First-principles data

| compound | space group | case | theory | remark | result | lab value |
|---|---|---|---|---|---|---|
| ZrSn2S6 | P-31m, No. 162 | 2D sheet, thickness of 3 layers | rVV10 | doubtful: the cells may differ in a second way, such as a distortion that only some of them made, so their differences needn't come from the stated change | electron affinity 6.07 eV | - |
| bixbyite indium(III) oxide | - | In-site As (site 1 of 2), 1-in-16 replacement | HSE06 | - | calculated widest gap near the Fermi level 1.738 eV; calculated gap between filled and empty levels 1.738 eV | undoped In2O3 (bixbyite, Ia-3): optical gap = 3.71 eV |
| BaMg2Ga6 | Immm, No. 71 | - | AM05 | doubtful: it includes the strain energy of another functional's geometry | formation energy -0.27 eV per atom | - |
| TaNb7N12 | Pm, No. 6 | - | GAM | doubtful: it includes the strain energy of another functional's geometry | formation energy -0.25 eV per atom | - |